Computed values

HSE predicts that PdCoSn6 in R-3 has a calculated band gap of 0.0 eV.
r²SCAN gives TlMnBr₃ in Pm-3m a density of 5.605 g/cm³, a mean distance to the nearest neighbour of 2.863 Å, a lattice constant a of 5.288 Å and a mean distance from the Br site to its 2 nearest neighbours of 2.644 Å. Experiment gives TlMnBr3 (NH4CdCl3 type, Pnma) a density of 5.73 g/cm³ (298 K, pycnometry).
HSE gives Fe₇Ni in Pmmm (biaxially strained by -0.75% in the (001) plane) a magnetic moment of 2.7 μB/atom.
DFT-LDA gives BaSrAgBi in F-43m a shear modulus (Hill average) of 19.99 GPa, a Young's modulus (Hill average) of 50.94 GPa, an elastic constant C11 of 66.31 GPa, an elastic constant C12 of 23.22 GPa, an elastic constant C44 of 19.02 GPa and a Poisson's ratio (Hill average) of 0.274.
DFT-LDA gives InGa2AlAs4 in I-4 (remark: doubtful: it includes the strain energy of another functional's geometry) a formation energy of -0.3 eV/atom.
r²SCAN predicts that LaW₂SiGeC in P4mm has a density of states within about 0.2 eV of the Fermi level of 0.364 states/eV per atom, a shear modulus (Hill average) of 116.0 GPa, a Young's modulus (Hill average) of 286.3 GPa, an elastic constant C11 of 416.9 GPa, an elastic constant C12 of 83.24 GPa and an elastic constant C13 of 88.10 GPa.
RPA@r2SCAN predicts that PtLi₇ in Fm-3m has a formation energy of -0.1 eV/atom.
GGA-PBEsol gives Bi₃SbO₂S₄ in Cm (under 3 GPa) (remark: doubtful) a hole mass (harmonic mean over directions) of 0.866 m_e.